Calculations on PuNpO5 (No. 15) with r2SCAN+U yield a magnetization M of 0.7 μB/atom.

With r2SCAN+rVV10, we obtain for MnSc7Br12 (R-3) a magnetization M of 0.0 μB/atom.

Calculations on HfMnSe3 (No. 40) with r2SCAN+rVV10 yield a magnetization M of 0.0 μB/atom.

Calculations on Nb3Ta2O12 (No. 60) with DFT-r2SCAN yield a magnetization M of 0.0 μB/atom.

With r2SCAN+U, we obtain for Mn3CaTl4F12 (No. 229) a magnetization M of 0.0 μB/atom.

Calculations on Sr2FePdO6 (R-3) with r2SCAN+U yield a magnetization M of 0.1 μB/atom.

With r2SCAN+U, we obtain for Na6Co(SO4)4·4H2O (P-1) a magnetization M of 0.1 μB/atom.

Calculations on Al5FeZr (No. 123) with DFT-r2SCAN yield a magnetization M of 0.0 μB/atom.

Calculations on BaFe2S3 (Pm) with DFT-r2SCAN yield a magnetization M of 0.0 μB/atom.

With DFT-r2SCAN, we obtain for PuMgK2O6 (No. 225) a magnetization M of 0.0 μB/atom.

Calculations on RbNaPuF6 (P-31c) with DFT-r2SCAN yield a magnetization M of 0.4 μB/atom.

Calculations on KFePuS3 (P21/m) with r2SCAN+rVV10 yield a magnetization M of 0.0 μB/atom.

Calculations on TlVS2O8 (No. 147) with r2SCAN+U yield a magnetization M of 0.2 μB/atom.

With r2SCAN+rVV10, we obtain for Zr2PaK3Te6 (No. 12) a magnetization M of 0.0 μB/atom.

Calculations on AlLa4Ge3 (No. 25) with DFT-r2SCAN yield a magnetization M of 0.0 μB/atom.

With r2SCAN+U, we obtain for CoBa2Si2O7 (No. 113) a magnetization M of 0.0 μB/atom.

Calculations on Pt5FeV4 (No. 123) with DFT-r2SCAN yield a magnetization M of 0.0 μB/atom.

With DFT-r2SCAN, we obtain for CuTeF6 (P-1) a magnetization M of 0.0 μB/atom.

Calculations on IrRuTiHf (No. 216) with DFT-r2SCAN yield a magnetization M of 0.1 μB/atom.

With DFT-r2SCAN, we obtain for Pt2Pd2IrFe2 (No. 12) a magnetization M of 1.2 μB/atom.

Calculations on Ba2CuUS5 (Cmc21) with r2SCAN+rVV10 yield a magnetization M of 0.0 μB/atom.

Calculations on Ta6EuCs2Cl18 (No. 148) with r2SCAN+rVV10 yield a magnetization M of 0.3 μB/atom.

With DFT-r2SCAN, we obtain for Ni3Rh4 (Cm) a magnetization M of 0.6 μB/atom.

With r2SCAN+rVV10, we obtain for BiGd2I2 (No. 164) a magnetization M of 0.0 μB/atom.